At the DFT-LDA level, a sheet of NbSe2Cl2 [P-1] (2 layers) shows an electron affinity (EA) of 4.4 eV.

According to HSE, a tetragonal InKTe$_{2}$(100) slab [I4/mcm] (17.1 Å film) has an electron affinity (EA) of 3.8 eV.

According to GGA-PBEsol, the (110) surface of CsKAgSb [Ama2] (10.2 Å film) has an electron affinity (EA) of 1.5 eV.

At the optB86b-vdW level, a sheet of rhombohedral GeInTe [R$\bar{3}$m] (1 layer) shows an electron affinity (EA) of 5.1 eV.